Calculated properties

bare Mo(110) slab, surface Mo atom (bonded to 2 H and 10 Mo, and to As of the adsorbate; 0.1 Å above the adsorbate-free surface's top heavy atom) beside reacted AsH3 (split into As (on Mo) and 3 × H (on Mo)), surface concentration Γ = 0.89 nm⁻²
functional: r2SCAN+rVV10
remark: other products may be lower
bond length d(Mo-H): 2.02 Å
smallest bonded Mo–Mo distance: 2.74 Å
max. Mo-Mo bond distance: 3.20 Å
bond length between surface Mo and adsorbate As: 2.82 Å